Crystal & Space group & measured & Method & Formation energy from the elements [eV atom⁻¹] \\
\hline
O₂Si & Ama2, #40 & O2Si (low quartz (α-quartz), P3121): formation enthalpy -910.9 kJ/mol (298 K) & PBEsol & -2.89 \\
CrPtSi & Pnma, #62 & - & PBE & -0.46 \\